Calculated properties

Ca2MgWO6 in P21/c
functional: DFT (r2SCAN)
per-atom electron population of the occupied W(5d) states: 3.1
VBM-referenced center of mass of the occupied W 5d partial DOS: -3.92 eV
per-atom electron population of the occupied O(2p) states: 5.1
VBM-referenced center of mass of the occupied O 2p partial DOS: -1.80 eV

Sr3Rh3P in C2/m
functional: DFT (r2SCAN)
resistivity × MFP, worst axis: 42.9 ×10⁻¹⁶ Ω m²

C17H12ClNO in P-1
functional: r2SCAN+rVV10
per-atom electron population of the occupied N(2p) states: 3.7
VBM-referenced center of mass of the occupied N 2p partial DOS: -6.06 eV
per-atom electron population of the occupied Cl(3p) states: 5.1
VBM-referenced center of mass of the occupied Cl 3p partial DOS: -3.48 eV

CsTl2U3S8 in Cm
functional: hybrid DFT (HSE06)
calculated energy gap: 1.50 eV

Zr2BrCl3 in P-6m2
functional: r2SCAN+rVV10
Bader partial charge averaged over Zr sites: 1.42 e
Bader partial charge averaged over Br sites: -0.66 e
Bader partial charge averaged over Cl sites: -0.73 e

Ba4Y2Cu5PdO14 in Pmmm
functional: DFT (r2SCAN)
distance between the nearest copper and oxygen atoms: 1.85 angstrom
distance between the nearest palladium and oxygen atoms: 1.94 angstrom
distance between the nearest yttrium and oxygen atoms: 2.38 angstrom
distance between the nearest barium and oxygen atoms: 2.73 angstrom

ScCu3Zn6 in P21/c
functional: DFT (r2SCAN)
DOS at the Fermi level: 0.34 per eV per atom

Ni3Rh2Ir2 in C2/m
functional: DFT (r2SCAN)
μ_Rh: 0.30 μ_B
μ_Ir: 0.24 μ_B